DFT results

Cl-passivated Si(100)-2×1 with each dimer atom bonded to one Cl, Si3H8 adsorbed, slab cell with a surface area of 1.18 nm² by optB88-vdW//r²SCAN+rVV10 (remark: not checked against measurements) => E_ads of the molecule (negative = bound) -0.46 eV
hydroxylated (0001) surface of hexagonal La2O3 with 10.0 OH groups per nm², tetrakis(dimethylamido)hafnium adsorbed on a full inhibitor layer of aniline (bound by aniline + OH* → C6H6N* + H2O; 3.3 per nm²), slab cell with a surface area of 1.20 nm² by r²SCAN+rVV10 (remark: not checked against measurements; the slab has a lower form; the surface has many forms, and lower ones may exist) => E_ads of the molecule (negative = bound) -0.79 eV
bare Ru(0001), bis(cyclopentadienyl)cobalt adsorbed on a full inhibitor layer of bis(dimethylamino)dimethylsilane (bound by SiMe2(NMe2)2 → SiC6H17N2* + ½ H2; 1.9 per nm²), less one molecule per cell,, 1.57 nm² cell by r²SCAN+rVV10 (remark: not checked against measurements) => E_ads of the molecule (negative = bound) -1.44 eV
amorphous RuO2 film on Ru(0001) bearing 3.8 OH/nm² (model of the native oxide on Ru), trimethylaluminium adsorbed, slab cell with a surface area of 1.57 nm² by optB88-vdW//r²SCAN+rVV10 (remark: not checked against measurements; a lower, reacted state exists; includes a change of the surface's moments; includes a rearrangement of the surface; its electronic state is in doubt; one patch of a glass that a learned potential made) => E_ads of the molecule (negative = bound) -1.88 eV
α-cristobalite SiO2(101) surface with 4.9 Cl atoms per nm², methoxo(methyl)bis(methylcyclopentadienyl)hafnium adsorbed, slab cell with a surface area of 1.63 nm² by HSE06-D3(BJ)//r²SCAN+rVV10 (remark: not checked against measurements) => E_ads of the molecule (negative = bound) -0.75 eV
amorphous HfO2 with 6.7 OH per nm² plus the O-MoOF3* groups left by O-H* + MoOF4 → O-MoOF3* + HF, H2 adsorbed, slab cell with a surface area of 1.19 nm² by r²SCAN+rVV10 (remark: not checked against measurements; one patch of a glass that a learned potential made; the precursor's own reaction is doubtful) => E_ads of the molecule (negative = bound) -0.08 eV
bare TiN(100), H2 adsorbed on a full inhibitor layer of benzotriazole (bound by benzotriazole → C6H4N3* + ½ H2; 5.0 per nm²), 1.78 nm² cell by rev-vdW-DF2//r²SCAN+rVV10 (remark: r2SCAN+rVV10 missed its lab check on layers' densities and losses) => E_ads of the molecule (negative = bound) -0.12 eV
amorphous Si2N2O (1.7 NH2/nm², 3.4 OH/nm², 3.4 NH/nm²), tetrakis(dimethylamido)hafnium adsorbed on a full inhibitor layer of (dimethylamino)trimethylsilane (bound by SiMe3(NMe2) + H* → SiC3H9* + C2H7N; 2.5 per nm²), slab cell with a surface area of 1.18 nm² by optB88-vdW//r²SCAN+rVV10 (remark: not checked against measurements; one patch of a glass that a learned potential made; the slab has a lower form) => E_ads of the molecule (negative = bound) -0.94 eV
bare W(110) slab, HfCl4 adsorbed on a full inhibitor layer of aniline (bound by aniline → C6H6N* + ½ H2; 2.7 per nm²), slab cell with a surface area of 1.48 nm² by r²SCAN+rVV10 (remark: not checked against measurements) => E_ads of the molecule (negative = bound) -0.76 eV
a-Ta2O5 with 4.7 OH nm⁻², bearing O-Ru(C5H5)* from O-H* + RuCp2 → O-Ru(C5H5)* + CpH, H2 adsorbed, slab cell with a surface area of 1.27 nm² by rev-vdW-DF2//r²SCAN+rVV10 (remark: not checked against measurements; a bond of the adsorbed molecule is much longer than in the gas; one patch of a glass that a learned potential made; the reference surface relaxed to a lower form; the slab has a lower form) => E_ads of the molecule (negative = bound) -0.37 eV
bare Cu(111) slab, tricarbonyl(trimethylenemethane)ruthenium adsorbed on a full inhibitor layer of 1,3-diisopropylimidazol-2-ylidene (bound by IiPr → IiPr*; 1.3 per nm²), less one molecule per cell,, slab cell with a surface area of 1.48 nm² by r²SCAN+rVV10 (remark: not checked against measurements) => E_ads of the molecule (negative = bound) -1.12 eV
clean distorted cubic-phase TaN(100), ethanol adsorbed, slab cell with a surface area of 1.54 nm² by optB88-vdW//r²SCAN+rVV10 (remark: not checked against measurements; a structure isn't fully relaxed; its electronic state is in doubt; the ideal slab's distortion is peculiar to this cell) => E_ads of the molecule (negative = bound) -1.18 eV